Ti₅Pt₄Pd (P4/mmm); PBEsol (remark: without LO-TO splitting); highest Γ-point phonon frequency: 291 cm⁻¹
PdNiSb (F-43m), (110) surface, 6.2 Å film; TM; density of states within about 0.2 eV of the Fermi energy: 0.817 states/eV per atom